DFT results

With hybrid DFT (HSE06), we obtain for InGa₅PAs₅ [#1] (remark: doubtful: it includes the strain energy of another functional's geometry) an energy of mixing from Ga6PAs5 and In6PAs5 in the Cm structure of 14.21 meV/atom.